DFT results

When monoclinic BaGa2O4 in P21 is calculated with HSE06, the electron effective mass m* is 0.38 mₑ.
We ran r2SCAN on BaSr2Cd2O5 in C2/m and found that its electron effective mass m* is 0.32 mₑ.
We ran HSE06+D3(BJ) on triclinic WMoSe2S2 in P1 and found that its electron effective mass m* is 0.49 mₑ.
We ran r2SCAN on monoclinic Li2GeSeTe in P21/m and found that its electron effective mass m* is 0.26 mₑ.
When monoclinic CsKAuP in P21/m is calculated with r2SCAN, the electron effective mass m* is 0.37 mₑ.
We ran SCAN+rVV10 on trigonal LaY2LuO6 in P3m1 (remark: doubtful) and found that its electron effective mass m* is 1.05 mₑ.
When Ag2GeS2Te in Cmc21 is calculated with v2-sregTM, the electron effective mass m* is 0.13 mₑ.
When orthorhombic Ca3Hf2ZrO9 in Cmmm is calculated with r2SCAN, the electron effective mass m* is 0.54 mₑ.
We ran LMBJ on monoclinic K3Bi3TeS2Se3 in Cm and found that its electron effective mass m* is 0.29 mₑ.
When cubic AgInC4N4 in P-43m is calculated with WC (remark: doubtful), the electron effective mass m* is 2.47 mₑ.
We ran PBEsol on trigonal Sc2InAl3N6 in P3m1 and found that its electron effective mass m* is 0.51 mₑ.
We ran LMBJ on tetragonal NaInI4 in I-4 (remark: doubtful) and found that its electron effective mass m* is 3.53 mₑ.